Computed values

α-cristobalite SiO2(101) with 4.9 single silanols per nm², band of the Si-O stretch of OH bonded to Si (mixed with the bend of OH bonded to Si; motion of the slab's own bonds; 8 modes per cell) at the reacting site after the step O-MoOCl3* + H2O → O-MoOCl2(OH)* + HCl (earlier: MoOCl4 binds at O-H and loses Cl as HCl), 1.6 nm² cell | rev-vdW-DF2 (remark: such values missed their lab check in r2SCAN+rVV10; the product may have lower forms) | harmonic vibrational frequency (intensity-weighted average) 883 cm^-1